Simulation summary

1. ordered Mg0.375Cd0.625Se2 (P1): r²SCAN+rVV10 magnetic moment per atom 0.00 Bohr magnetons per atom
2. Os11IrSi12 (P4/mmm): r²SCAN, at 300 K with vibrations mean atomic volume at room temperature (r²SCAN, lattice vibrations included) 12.80 Å³ per atom
3. AlMg2Ca2ON3 (P63mc), temperature: 300, grain: 20: Boltzmann equation in PET-MAD, on a structure that the potential relaxed and DFT didn't off-diagonal share of the lattice thermal conductivity at room temperature in an MLIP-based BTE calculation 8.43 %, Γ_4ph/Γ_total of heat-carrying modes (300 K, BTE, ML potential) 6.4 %, κ-weighted median phonon MFP (MLIP, BTE, 300 K) 13.3 nm, MLIP lattice thermal conductivity in the a direction at room temperature from the phonon BTE 7.43 W/m·K, MLIP-based phonon thermal conductivity in the b direction at room temperature from Boltzmann transport theory 7.43 W/m·K, lattice thermal conductivity along the c axis at room temperature (BTE, MLIP) 4.54 W/m·K
4. Sr11Bi4Sb6 (I4/mmm): r²SCAN+rVV10 ρ_calc 5.76 g/cm3, E_hull (compound itself excluded from the hull) 35 meV per atom, cohesion energy 3.42 eV atom⁻¹, electronic DOS g(E_F) 0.22 per eV per atom
5. LiTa2N3 (P63/mcm): r²SCAN, from the Fermi surface mean plasma energy ħω_p 2.23 eV
6. AgLiCl2 (R-3m): r²SCAN+rVV10 magnetic moment per atom 0.00 Bohr magnetons per atom
7. ZnMnO3 (R-3), temperature: 300: r²SCAN+U (remark: without scattering by spins) maximum directional κ_L at room temperature from the r2SCAN+U phonon Boltzmann transport equation 12.37 W/m·K, directionally averaged isotopically pure lattice thermal conductivity κ_lat at room temperature from the Boltzmann transport equation with r²SCAN+U 11.05 W/m·K, r2SCAN+U phonon thermal conductivity in the a direction at room temperature from Boltzmann transport theory 12.37 W/m·K, lattice thermal conductivity along the b axis at room temperature (BTE, r2SCAN+U) 12.37 W/m·K, c-axis lattice thermal conductivity at room temperature from the Boltzmann transport equation with r2SCAN+U 7.92 W/m·K
8. Ni4CuO5 (P-1): r²SCAN+U V/N 9.2 Å³ per atom
9. RhSb3 (Im-3): r²SCAN modulus of elasticity in shear 60 GPa, Young's modulus 149 GPa
10. LuPtSn (F-43m), (111) surface: LDA surface energy per unit area 1.34 J/m²
11. defect chalcopyrite Al2CdS4 (I-4): r²SCAN+rVV10 ρ_calc 3.14 g/cm3, E_hull (compound itself excluded from the hull) -30 meV per atom, cohesion energy 4.17 eV atom⁻¹; vs measured: density = 3.06 g/cm³ (thiogallate)
12. CdCu2SiSeS3 (Cm), (1 1 -2) facet: r²SCAN+rVV10 surface energy per unit area 0.68 J/m²
13. Al6TeO12 (P-31c), (0001) facet: r²SCAN surface energy per unit area 1.51 J/m²
14. Hf7ZnY8N16 (R-3m): r²SCAN transparency bandwidth above the lowest plasmon energy 0.53 eV, width of the photon-energy interval showing hyperbolic behaviour 0.00 eV, chroma 60, CIELAB lightness 54, CIE a* 56, b* 22
15. Ni20Ti3P6 (R3m): r²SCAN (remark: the magnetic order is undecided) magnetic moment per atom 0.08 Bohr magnetons per atom
16. BiPtSr (P-6m2): r²SCAN+rVV10 bulk modulus K 56 GPa
17. WBa2O5 (Pnma): r²SCAN magnetic moment per atom 0.00 Bohr magnetons per atom
18. Sn3AgPt2Th2Tm (P3m1), carriers: holes: a model fitted to full electron-phonon transport (PBEsol, on bands fitted to HSE06's) maximum p-type power factor 36 μW/(cm K²)
19. Re4VTa5 (P4/mmm), spin-orbit: if heavy: Ziman's formula (on r²SCAN's electron-phonon coupling, with PBEsol's spin-orbit correction) temperature coefficient of the phonon-limited resistivity at room temperature (r2SCAN, with any spin-orbit correction) 0.370 % per K
20. MgNd3PbSb3O14 (R-3m): r²SCAN formation energy from the elements -2.49 eV atom⁻¹
21. LaGe3Sb3Se9S3 (R3c): r²SCAN modulus of elasticity in shear 20 GPa, Young's modulus 50 GPa
22. PdK2P2 (Cmcm), (1 3 0) facet: r²SCAN+rVV10 (remark: may be polar) surface energy per unit area 0.57 J/m²
23. CuBe2BS4 (Pmn21): r²SCAN+rVV10 magnetic moment per atom 0.00 Bohr magnetons per atom
24. ScCuGa4 (I4/mmm), (114) surface: GGA-PBEsol surface energy per unit area 1.10 J/m²